{"compound": "amorphous InGaZnO4 of low density (5.24 g/cm³)", "system": "O atom (bonded to 1 In, 1 Ga and 2 Zn; 3.43 Å from the defect) at an O vacancy holding one H (charge -1; as H on metal; the missing O was bonded to 1 Ga and 2 Zn; nearest metals Zn at 1.3 Å, Zn at 1.6 Å, Ga at 1.7 Å, In at 3.1 Å and Zn at 3.5 Å)", "method": "HSE06 on r2SCAN geometries", "remark": "such values missed their lab check; a learned potential made the glass; metals trap two of the electrons, and in HSE06 such forms are almost never as stable as charge +1", "¹⁷O quadrupole coupling C_Q (eQV_zz/h) [MHz]": 2.67}